r2SCAN+rVV10 gives SF6/Si(100)-(2×1) with NH2 and H on opposite ends of each dimer and every NH2 on the same side of the row (coverage 0.85 per nm², intact) (remark: at best metastable, as a reacted form is lower in r2SCAN+rVV10) a net Bader charge on the adsorbate of -0.03 e and a vacuum level shift on adsorption of -0.03 eV.
r2SCAN+rVV10 gives HBr adsorbed on bare NiAl(110) (coverage 1.08 per nm², intact) (remark: at best metastable, as a reacted form is lower in r2SCAN+rVV10) a net Bader charge on the adsorbate of -0.12 e and a work function change on adsorption of 0.40 eV.
rev-vdW-DF2 predicts that Al(C2H5)Cl/Al3Ta(110) (Al-terminated) has a net Bader charge on the adsorbate of -0.32 e, a work function change on adsorption (one adsorbate per 1.4 nm²) of 0.05 eV and a highest harmonic wavenumber of the adsorbate of 2979 cm-1.
rev-vdW-DF2 gives Ni(CH3N(CH3)CH2C(CH3)O) on the Ni(111) surface a net Bader charge on the adsorbate of 0.37 e, a work function change on adsorption (one adsorbate per 0.85 nm²) of -2.21 eV and a highest harmonic wavenumber of the adsorbate of 3055 cm-1.
rev-vdW-DF2 gives the Mo2N(001) slab (β phase, Mo/N termination) with CH3C(C)CH2 adsorbed a net Bader charge on the adsorbate of -1.07 e, a work function change on adsorption (one adsorbate per 1.08 nm²) of -0.36 eV and a highest harmonic wavenumber of the adsorbate of 3106 cm-1.
r2SCAN+rVV10 gives SiI4 adsorbed at the bare (110) facet of RuAl (coverage 1.00 per nm², intact) (remark: at best metastable, as a reacted form is lower in r2SCAN+rVV10) a net Bader charge on the adsorbate of -0.94 e and a work function change on adsorption of 0.31 eV.
rev-vdW-DF2 predicts that C adsorbed on the Co/Si-terminated CoSi(100) surface with 12.8 preadsorbed Si atoms per nm² (1.17 nm² cell) (remark: the surface itself rearranges) has a net Bader charge on the adsorbate of -2.32 e, a work function change on adsorption of 0.05 eV and a highest harmonic wavenumber of the adsorbate of 683 cm-1.
r2SCAN+rVV10 predicts that H2S adsorbed on a free monolayer of MoS2 (coverage 0.72 per nm², intact) has a net Bader charge on the adsorbate of 0.02 e and a vacuum level shift on adsorption of 0.05 eV.
r2SCAN+rVV10 predicts that GeH4 on clean Si0.5Ge0.5(100)-p(2×2) with buckled dimers (coverage 0.82 per nm², intact) (remark: one random arrangement of the alloy) has a net Bader charge on the adsorbate of -0.02 e and a vacuum level shift on adsorption of -0.43 eV.
r2SCAN+rVV10 gives MeOH adsorbed on Ru(0001), with a quarter layer of O in hcp hollows (2×2) (coverage 0.99 per nm², intact) a net Bader charge on the adsorbate of 0.07 e and a work function change on adsorption of -0.82 eV.
r2SCAN+rVV10 gives NMe3 adsorbed on hydroxylated α-Al2O3(0001), with 15.3 bridging OH per nm² (coverage 0.73 per nm², intact) a net Bader charge on the adsorbate of 0.04 e and a vacuum level shift on adsorption of -0.24 eV.
r2SCAN+rVV10 predicts that BH3 adsorbed on α-cristobalite SiO2(101) with 2.4 OSiMe3 and 2.4 OH per nm² (coverage 0.61 per nm², intact) (remark: distant slab atoms move, so it may depend on the cell's size; one of several forms of this termination; at best metastable, as a reacted form is lower in r2SCAN+rVV10) has a net Bader charge on the adsorbate of -0.02 e and a vacuum level shift on adsorption of 0.26 eV.
rev-vdW-DF2 gives CHCHCHCHC adsorbed on Al/Rh-terminated RhAl(110) a net Bader charge on the adsorbate of -1.25 e, a work function change on adsorption (one adsorbate per 1.01 nm²) of -0.64 eV and a highest harmonic wavenumber of the adsorbate of 3084 cm-1.
r2SCAN+rVV10 gives RuCp2 adsorbed on bare CoSi2(111), ending in a Si-Co-Si trilayer (coverage 0.91 per nm², intact) a net Bader charge on the adsorbate of 0.09 e and a work function change on adsorption of -0.84 eV.
r2SCAN+rVV10 gives CF adsorbate on TiN(111) capped with a saturated NH layer in place of the next N layer (coverage 1.08 per nm², intact) (remark: an idealized termination; at best metastable, as a reacted form is lower in r2SCAN+rVV10; a bond of the surface opens) a net Bader charge on the adsorbate of 0.26 e, a work function change on adsorption of 0.17 eV and a magnitude of the adsorbate's Hirshfeld spin moment of 0.00 μB.
rev-vdW-DF2 gives CH2CCH on Mo(321) a net Bader charge on the adsorbate of -1.43 e, a work function change on adsorption (one adsorbate per 1.11 nm²) of -0.17 eV and a highest harmonic wavenumber of the adsorbate of 2947 cm-1.